DFT results

Compound; Symmetry; Functional; Remark; Result
radium beryllium oxide (RaBe3O4); No. 190; DFT-r2SCAN; -; "EFG Vzz (Ra) -22.0 ×10²¹ V/m²; radium electric field gradient (EFG) asymmetry parameter 0.00"
C38H20N4O2; No. 2; r²SCAN+rVV10 shifted to the HSE06 gap; -; "principal refractive index at 589 nm (axis inclined 46° to c) 0.83; refractive index for 589 nm light polarised at an angle of 18° to the a-axis 1.37; 589 nm refractive index along an indicatrix axis inclined at 25° to b 2.48"
copper aluminum germanide (Cu5AlGe); No. 123; DFT-r2SCAN; -; "EFG Vzz (Al) -1.04 ×10²¹ V/m²; aluminum electric field gradient (EFG) asymmetry parameter 0.00; unsigned quadrupole coupling constant (QCC) of Al 3.69 MHz; highest NQR transition frequency for Al 1.11 MHz; EFG Vzz (Ge) 7.08 ×10²¹ V/m²; germanium electric field gradient (EFG) asymmetry parameter 0.00"
yttrium cobalt silicide (YCoSi); No. 129; DFT-r2SCAN; -; density of states at the Fermi level 0.45 per eV per atom
Ba4AsPCl2; No. 10; r²SCAN + SOC; -; r²SCAN bandgap including SOC 1.28 eV
Ca8PtSn2; C2/m; DFT-r2SCAN; -; volume per atom 30.9 Å^3/atom
intermetallic Pu2Ni2Sn; No. 127; DFT-r2SCAN; -; ρλ figure of merit along the worst transport axis 35.5 ×10⁻¹⁶ Ω m²
CrAsO4; No. 62; r²SCAN+U; -; magnetic moment per atom 0.50 μB/atom
TiNF; No. 129; DFT-HSE06; -; "calculated smallest direct band-gap energy Eg,dir 2.24 eV; calculated electronic band gap Eg with SOC included 1.52 eV"
Li2CdPuCl8; P2/m; r²SCAN+rVV10; -; volume per atom 23.9 Å^3/atom
MgScS2; R-3m; DFT-r2SCAN; -; "bandwidth of hyperbolic dispersion 0.63 eV; absorptive part ε2 of the interband dielectric function averaged from 800 to 2500 nm 1.6"
yttrium magnesium copper silicide (Y3Mg3CuSi2); No. 189; DFT-r2SCAN; metallic, and in good metals electrons carry most of the heat; "bulk/shear modulus ratio 1.34; compressional wave velocity 6.06 km s⁻¹; vt 3.70 km s⁻¹; mean acoustic wave velocity 4.09 km s⁻¹; T_Debye 440 K; glass limit of κ_lat 0.98 W/m·K"